Calculated properties

Within r2SCAN, MgAs2O6 (P63/mcm, #193) (300 K) is found to have a median heat-carrier MFP of 35 nm, a median phonon group velocity (heat-carrying modes) of 4.7 km s⁻¹ and a median τ of heat-carrying phonons of 6.5 ps.

Within r2SCAN+rVV10, I-Cu2WS4 (I-42m) (at 300 K) is found to have a median heat-carrier MFP of 50 nm, a median phonon group velocity (heat-carrying modes) of 2.2 km s⁻¹ and a median τ of heat-carrying phonons of 21 ps.

MgBe2P2 (P-3m1) (at 300 K) was studied in r2SCAN, where its median heat-carrier MFP equals 18 nm, its median phonon group velocity (heat-carrying modes) equals 4.1 km s⁻¹ and its median τ of heat-carrying phonons equals 4.5 ps.

ordered TiGe0.5Si1.5 (C2221, #20) (600 K) was studied in r2SCAN, where its median heat-carrier MFP equals 32 nm, its median phonon group velocity (heat-carrying modes) equals 4.0 km s⁻¹ and its median τ of heat-carrying phonons equals 6.6 ps.

Within r2SCAN+U, the titanium vanadium oxide TiV2O4 (Fd-3m, #227) (600 K) is found to have a median heat-carrier MFP of 34 nm, a median phonon group velocity (heat-carrying modes) of 3.6 km s⁻¹ and a median τ of heat-carrying phonons of 8.7 ps.

Within r2SCAN, ScNbSi2O8 (I-4m2, #119) (600 K) is found to have a median heat-carrier MFP of 16 nm, a median phonon group velocity (heat-carrying modes) of 4.5 km s⁻¹ and a median τ of heat-carrying phonons of 3.1 ps.

Within r2SCAN, BaCu3O4 (Cmmm) (at 600 K) is found to have a median heat-carrier MFP of 3.6 nm, a median phonon group velocity (heat-carrying modes) of 2.8 km s⁻¹ and a median τ of heat-carrying phonons of 1.5 ps.

xenotime YPO4 (600 K) was studied in r2SCAN, where its median heat-carrier MFP equals 20 nm, its median phonon group velocity (heat-carrying modes) equals 4.0 km s⁻¹ and its median τ of heat-carrying phonons equals 4.7 ps.

KNd2CuS4 (Cmcm) (at 300 K) was studied in r2SCAN, where its median heat-carrier MFP equals 28 nm, its median phonon group velocity (heat-carrying modes) equals 2.2 km s⁻¹ and its median τ of heat-carrying phonons equals 12 ps.

Within r2SCAN+rVV10, AlPSe (C2/m, #12) (600 K) is found to have a median heat-carrier MFP of 21 nm, a median phonon group velocity (heat-carrying modes) of 2.6 km s⁻¹ and a median τ of heat-carrying phonons of 7.9 ps.

the Ti-Ni-Bi compound Ti3Ni4Bi4 (I-42m, #121) (300 K) was studied in r2SCAN, where its median heat-carrier MFP equals 110 nm, its median phonon group velocity (heat-carrying modes) equals 2.2 km s⁻¹ and its median τ of heat-carrying phonons equals 50 ps.

Ac4O2S3F2 (P-3m1, #164) (600 K) was studied in r2SCAN, where its median heat-carrier MFP equals 11 nm, its median phonon group velocity (heat-carrying modes) equals 2.2 km s⁻¹ and its median τ of heat-carrying phonons equals 5.7 ps.

Bi2Si3O9 (P63/m) (at 600 K) was studied in r2SCAN, where its median heat-carrier MFP equals 24 nm, its median phonon group velocity (heat-carrying modes) equals 2.4 km s⁻¹ and its median τ of heat-carrying phonons equals 7.8 ps.

Within r2SCAN, delafossite AgGaO2 (R-3m, #166) (300 K) is found to have a median heat-carrier MFP of 43 nm, a median phonon group velocity (heat-carrying modes) of 3.6 km s⁻¹ and a median τ of heat-carrying phonons of 12 ps.

the zinc sulfide ZnS (P3m1, #156) (300 K) was studied in r2SCAN, where its median heat-carrier MFP equals 260 nm, its median phonon group velocity (heat-carrying modes) equals 2.5 km s⁻¹ and its median τ of heat-carrying phonons equals 94 ps.

Mg2MnTaO6 (P1) (at 300 K) was studied in r2SCAN+U, where its median heat-carrier MFP equals 53 nm, its median phonon group velocity (heat-carrying modes) equals 3.7 km s⁻¹ and its median τ of heat-carrying phonons equals 13 ps.

spinel CoMn2O4 (600 K) was studied in r2SCAN+U, where its median heat-carrier MFP equals 48 nm, its median phonon group velocity (heat-carrying modes) equals 3.4 km s⁻¹ and its median τ of heat-carrying phonons equals 11 ps.

Within r2SCAN, MgSe2O5 (Pbcn, #60) (300 K) is found to have a median heat-carrier MFP of 28 nm, a median phonon group velocity (heat-carrying modes) of 2.5 km s⁻¹ and a median τ of heat-carrying phonons of 10 ps.

ordered ZnSe0.5S0.5 (P3m1, #156) (600 K) was studied in r2SCAN, where its median heat-carrier MFP equals 110 nm, its median phonon group velocity (heat-carrying modes) equals 2.4 km s⁻¹ and its median τ of heat-carrying phonons equals 34 ps.

Within r2SCAN, kyanite-type Al2GeO5 (600 K) is found to have a median heat-carrier MFP of 48 nm, a median phonon group velocity (heat-carrying modes) of 4.9 km s⁻¹ and a median τ of heat-carrying phonons of 9.1 ps.

Within r2SCAN+U, the cesium nickel fluoride Cs4Ni3F10 (Cmce, #64) (300 K) is found to have a median heat-carrier MFP of 13 nm, a median phonon group velocity (heat-carrying modes) of 1.7 km s⁻¹ and a median τ of heat-carrying phonons of 6.8 ps.

Within r2SCAN, the yttrium tantalum oxide YTa7O19 (P-6c2, #188) (300 K) is found to have a median heat-carrier MFP of 12 nm, a median phonon group velocity (heat-carrying modes) of 2.7 km s⁻¹ and a median τ of heat-carrying phonons of 4.3 ps.

Within r2SCAN, La3AlO6 (Cmc21) (at 600 K) is found to have a median heat-carrier MFP of 17 nm, a median phonon group velocity (heat-carrying modes) of 2.7 km s⁻¹ and a median τ of heat-carrying phonons of 4.6 ps.

the barium zirconium sulfide Ba3Zr2S7 (P42/mnm, #136) (300 K) was studied in r2SCAN+rVV10, where its median heat-carrier MFP equals 2.5 nm, its median phonon group velocity (heat-carrying modes) equals 2.1 km s⁻¹ and its median τ of heat-carrying phonons equals 0.81 ps.

Within r2SCAN+U, the magnesium manganese oxide Mg2Mn3O8 (C2/m, #12) (300 K) is found to have a median heat-carrier MFP of 49 nm, a median phonon group velocity (heat-carrying modes) of 4.7 km s⁻¹ and a median τ of heat-carrying phonons of 9.6 ps.

AgSiBO4 (I-4, #82) (300 K) was studied in r2SCAN, where its median heat-carrier MFP equals 8.0 nm, its median phonon group velocity (heat-carrying modes) equals 3.2 km s⁻¹ and its median τ of heat-carrying phonons equals 4.7 ps.

Within r2SCAN, elpasolite Rb2NaGaF6 (300 K) is found to have a median heat-carrier MFP of 27 nm, a median phonon group velocity (heat-carrying modes) of 2.3 km s⁻¹ and a median τ of heat-carrying phonons of 11 ps.

Within r2SCAN, Cu3AsSe3S (Cm) (at 300 K) is found to have a median heat-carrier MFP of 99 nm, a median phonon group velocity (heat-carrying modes) of 2.2 km s⁻¹ and a median τ of heat-carrying phonons of 40 ps.

Within r2SCAN+rVV10, the gallium iridium sulfide GaIrS3 (P21/m, #11) (300 K) is found to have a median heat-carrier MFP of 110 nm, a median phonon group velocity (heat-carrying modes) of 2.5 km s⁻¹ and a median τ of heat-carrying phonons of 37 ps.

the calcium tin iodide Ca2SnI6 (P-31m, #162) (300 K) was studied in r2SCAN+rVV10, where its median heat-carrier MFP equals 14 nm, its median phonon group velocity (heat-carrying modes) equals 1.2 km s⁻¹ and its median τ of heat-carrying phonons equals 11 ps.

the yttrium zirconium oxide Y2ZrO5 (Pnma, #62) (300 K) was studied in r2SCAN, where its median heat-carrier MFP equals 37 nm, its median phonon group velocity (heat-carrying modes) equals 3.7 km s⁻¹ and its median τ of heat-carrying phonons equals 9.3 ps.

CaCrO(AsO4) (C2/c, #15) (300 K) was studied in r2SCAN+U, where its median heat-carrier MFP equals 16 nm, its median phonon group velocity (heat-carrying modes) equals 3.6 km s⁻¹ and its median τ of heat-carrying phonons equals 3.8 ps.